Calculated properties

Compound  Space group  System  Method  Remark  Result
BaPd2Si2  P4/nmm  -  PBEsol  without LO-TO splitting  highest phonon wavenumber at q = 0 (without LO–TO splitting) 279 cm-1
MgPb3S2SeTe  I4mm  -0.8% uniaxial deformation along [110]  MS1  -  strong-absorption onset (α = 10 μm⁻¹) 1.603 eV; reflectance R at λ = 589 nm 45.91 %; optical constant n at 589 nm 4.620; k (589 nm) 1.607; optical constant n at 193 nm 1.244; k (193 nm) 1.864